Task: estimate the r2SCAN+rVV10 result for the reaction Ge (adatom) + Si (top layer) → Ge (top layer) + Si (adatom) (incorporation of an adatom) on clean Si(001)-(2×1) surface, ε_xx = ε_yy = −1.5% (surface supercell of 2.29 nm²).
Answer: average Ge-surface bond length for an adsorbed Ge atom 2.47 Å and d_avg(Ge–host) for the bonds of top-layer Ge 2.45 Å